cyclo[CCHCHCHCH]_ads → cyclo[CCCHCHCH]_ads + H_ads at the rhodium (211) surface by r²SCAN+rVV10//rev-vdW-DF2 (remark: not checked against measurements; the slab's lower magnetic state isn't used) -> reaction energy (each species adsorbed separately) 0.27 eV